Computed values

D019 Fe₃Sn(0001) surface (P6₃/mmc, #194) by r2SCAN → work function 4.53 eV
triclinic C₁₇H₅₀Br (P1, #1) by r2SCAN+rVV10 (remark: the magnetic order is undecided) → largest atomic moment 0.41 μB, magnetisation 0.01 T, size of the spin polarisation at Fermi level 56 %
tetragonal Zn₃As₂ (trizinc diarsenide) (P4₂/nmc, #137), temperature: 300 by Boltzmann equation in PET-MAD, on a structure that the potential relaxed and DFT didn't → mean width of the phonons, as a share of their frequency, at 300 K by the Boltzmann equation in a learned potential 24.01 %
cubic praseodymium platinum oxide Pr₂Pt₂O₇ (Fd-3m, #227) by r2SCAN+rVV10 (remark: 4f moments left out) → net moment 0.00 μB/atom